Compound & Space group & Case & Functional & Result \\
\hline
RaSnAs2 & I4/mcm & - & r2SCAN+rVV10 & enthalpy of formation -0.72 eV atom⁻¹ \\
La16TbIr15O48 & No. 1 & (101) face & r2SCAN meta-GGA & specific surface energy 1.32 J/m² \\
Co5Si & No. 164 & (11-20) face & r2SCAN meta-GGA & specific surface energy 2.18 J/m² \\
CsZr3Te2 & No. 129 & - & r2SCAN+rVV10 & E_exf per unit area 12.8 meV/Å^2 \\
KFeO2 & No. 15 & - & r2SCAN+U & calculated density 2.98 g/cm³; E_hull (compound itself excluded from the hull) 174 meV/atom \\
TiTaVIr3Ge2Bi & No. 8 & - & r2SCAN meta-GGA & volume 18.2 Å^3/atom \\
BaSr2Nb6F20 & P21/m & - & DD-r2SCANH with spin-orbit coupling & excess of the smallest direct bandgap over the fundamental bandgap at the DD-r2SCANH level 0.00 eV \\
pyrite-type SnN2 & - & - & HSE06 hybrid DFT & computed lowest direct bandgap 2.61 eV; bandgap calculated with spin–orbit coupling (SOC) 2.35 eV \\